Calculated properties

Within r2SCAN+rVV10, C7H4F2O2 (space group P21/c) is found to have an average Bader charge of C of 0.40 e, an average Bader charge of H of 0.25 e, an average Bader charge of O of -1.24 e and an average Bader charge of F of -0.68 e.